bcc Mo Σ7(321)[-111] symmetric tilt GB with Mg solute, solute coverage 1.08 atoms/nm² | GGA-PBEsol (remark: the same calculation in r2SCAN missed its lab check) | ΔE_seg of the lowest-energy segregation site vs. the most stable bulk Mo site (negative = favourable): -0.48 eV